DFT results

* 2-atom tantalum cluster on the (111) surface of silicon, each top Si atom capped by one H, lowest-energy isomer located, incl. any surface reaction: r2SCAN+rVV10 (remark: this method missed its lab check; it reacts with the surface, and a lower structure may well be missing) Eb/n relative to isolated adatoms (positive = attractive) 0.61 eV
* Si vacancy with added H near the interface of SiO2 on Si(001) (model 2), 2.7 Å from interface 1 on the Si side: TASK (remark: one site in one model; one charge is only metastable; the same calculation in HSE06 missed its lab check) Fermi energy relative to the Si VBM at which charge states +1 and 0 are equally stable -0.22 eV
* amorphous HfO2 with 6.7 OH per nm², C atom (bonded to 3 H and Si) of intact adsorbed SiMeCl3, coverage 0.84 per nm²: r2SCAN on r2SCAN+rVV10 geometries (remark: one small patch, and a learned potential made the glass; at best metastable, as a reacted form is lower; a bond of the surface opens) C Bader charge (ground state) -0.72 e, Bader charge on core-ionised C, counting the hole's positive charge -1.42 e, screening electrons gained by the adsorbate with the core hole (Bader count, which overstates charge transfer) 0.12
* GaInO4Zn (P2/m, #10), Ga_Zn-V_In complex, ordered-cation cell, In site, coordination number 6 (O), d_avg = 2.19 Å, M = 1 μB (q = +1), M = 2 μB (q = 0), metastable at q = +1: HISS (remark: may be a broken-symmetry spin state; one charge is never the lowest (negative U); the same atoms are lower as another defect; such values missed their lab check) PL FWHM (0 K, electron capture, initial charge +1) 0.53 eV
* Ir(100): cyclo[CH(O)CHCHCHCH]* → cyclo[CCHCH(O)CHCH]* + H*: RPBE//rev-vdW-DF2 energy barrier for the surface reaction from the adsorbed initial state 0.97 eV
* polar orthorhombic (Pca21) ZrO2 with Nd on 6.25% of the cation sites and compensating vacancies on 1.56% of the O sites, (001) film at -2% biaxial strain, one quasi-random Zr30Nd2O63 cell: r2SCAN (remark: not checked against measurements) a-axis length 5.205 angstrom, lattice parameter b 4.994 angstrom, unit-cell parameter c 5.205 angstrom
* AbbA AbbA stacking of a parallel GaSe bilayer, P⊥ = 8 GPa, sites bottom → top, anions uppercase: HSE06-D3(BJ) on r2SCAN+rVV10 geometries (remark: not checked against measurements; sensitive to the layer spacing, which this method didn't relax) enthalpy (energy) relative to the AbbA BccB stacking 500.84 meV per unit cell
* Al5Mo (R-3c, #167), N_i-V_Al complex, vacant Al 18e position: RPBE (remark: not checked against measurements; probably only metastable against splitting into two defects) relative formation energy of N (most stable site = 0) under extreme Al-rich conditions, at which a native defect forms at no energy cost 1.30 eV, relative formation energy of N (most stable site = 0) under extreme Mo-rich conditions, at which a native defect forms at no energy cost 0.81 eV, defect formation energy relative to the lowest-energy N site, with chemical potentials halfway between their extremes 1.05 eV
* GaN, Ge_Ga-F_i complex, charge +1, spin 1/2, about C1 symmetry, nucleus: Ga with 4 N at 1.94 to 1.96 Å, 1.95 Å from the atom with the most spin: HSE06 (remark: this charge is never the stable one) nuclear quadrupole coupling constant (NQCC) of gallium-69 17.4 MHz, quadrupolar asymmetry parameter ηQ 0.69, local spin population from Voronoi analysis -0.007 electrons, s-projected spin magnetization within the atom's PAW sphere -0.004 electrons, Np↑ − Np↓ in the atom's PAW sphere -0.010 electrons, Nd↑ − Nd↓ in the atom's PAW sphere 0.004 electrons
* aqueous-phase conversion of [Ir(H2O)6]³⁺ to [Ir(C2H7NO)(H2O)4]³⁺ by uptake of neutral C2H7NO and loss of 2 H2O, ligand, in any protonation state: ethanolamine: ωB97M-V/C-PCM//B3LYP-D4 with no outer waters (remark: the same calculation in ωB97M-V/SMD missed its lab check) log stability constant (log₁₀ K) at 25 °C 22.2
* amorphous gallium-zinc oxide (5:1 Ga:Zn), O atom (bonded to 3 Ga; 2.92 Å from the defect) at interstitial H (charge -1; as H on metal; nearest metals Ga at 1.7 Å, Zn at 1.7 Å, Ga at 3.0 Å, Ga at 3.1 Å and Ga at 3.2 Å): r2SCAN (remark: such values missed their lab check; a learned potential made the glass; usually not the lowest form at this charge; includes a lasting rearrangement of the glass) C_Q(¹⁷O) 5.58 MHz, ηQ 0.24
* amorphous In-Ga-Zn oxide (In:Ga:Zn = 1:3:6), Zn atom (bonded to 5 O; 2.43 Å from the defect) at interstitial H (charge +1; as a hydroxyl; nearest metals Zn at 2.3 Å, Zn at 2.4 Å, Zn at 2.5 Å, Ga at 2.8 Å and Zn at 2.8 Å): r2SCAN (remark: such values missed their lab check; a learned potential made the glass) ⁶⁷Zn quadrupole coupling constant (C_Q) -20.4 MHz, ηQ 0.46
* Sr5Ti4O13:Pb (Ruddlesden-Popper structure, 4 Pb in place of Sr per 2 f.u.), energetically most favorable arrangement found, stress-free cell (P-1): LDA (remark: not checked against measurements) calculated energy band gap 1.64 eV
* SiC (F-43m), Cu on Si's site at the Si core of the 90° Shockley partial, Burgers vector 1/6⟨112⟩, line along ⟨110⟩, glide plane (111), core structure: glide set, with the double-period reconstruction, one defect per 12.3 Å of line: HSE06 on r2SCAN geometries (remark: the same calculation in r2SCAN missed its lab check in Si) segregation energy to the dislocation for charge state 0, sign chosen so that positive means attraction 2.92 eV, segregation energy to the dislocation for charge state +1, sign chosen so that positive means attraction 3.70 eV, segregation energy to the dislocation for charge state -1, sign chosen so that positive means attraction 2.64 eV
* gas-phase abstraction Ru(cymene)(chd) + CH3 → Ru(cyclo[CH2CHCHCHCHCH])(cymene) + CH4, chd: 1,3-cyclohexadiene, cymene: p-cymene: ωB97M-V//ωB97X-D3(BJ) κ_Eck at 100 °C for the highest-lying TS 5.3, κ_Eck at 200 °C for the highest-lying TS 2.7, κ_Eck at 300 °C for the highest-lying TS 2, κ_Eck at 400 °C for the highest-lying TS 1.6
* Bi_4 on clean β-Si3N4(0001), lowest-energy structure found, unreacted with the surface: r2SCAN+rVV10 (remark: this method missed its lab check; the surface is metastable, as it has a lower form) Eb/n relative to isolated adatoms (positive = attractive) 0.77 eV, energy cost of splitting off one atom as an isolated adatom 0.83 eV, per-atom atomization energy of the supported cluster, to free atoms and the bare surface 3.60 eV, energy cost of dividing into two surface-bound clusters with 2 and 2 atoms 0.81 eV